[transition-state theory on r²SCAN+rVV10] amorphous SiO₂ surface bearing 4.1 OH groups per nm², reaction [C7H5O2]* + MoCl5 → Cl* + [C7H5O2]MoCl4 at a full inhibitor layer of benzoic acid (bound by PhCOOH + OH* → C7H5O2* + H2O; 3.4 per nm²), 1.45 nm² slab cell, gas phase at 10 Pa (remark: not checked against measurements; one patch of a glass that a learned potential made; the slab has a lower form; with estimated vibrations): log10(k_des/s⁻¹) of the gaseous product at 400 °C = 11.9, log10 of the reactive sticking probability at 400 °C = -16.2